{"formula": "Al2Pt", "sg": "Fm-3m", "case": "silver-on-aluminum substitution", "xc": "optB86b-vdW on r2SCAN geometries", "remark": "not checked against measurements", "solution energy (against bulk Ag and bulk Al) [eV]": 1.58}